Calculated properties

Task: estimate the r²SCAN result for diffusion of the pair of substitutional Cu and a vacancy on Ni sites along the Σ9 (221)[1-10] symmetric tilt grain boundary in CsCl-type NiAl (remark: not checked against measurements).
Answer: segregation energy from the same defect in bulk NiAl (negative if bound) -0.57 eV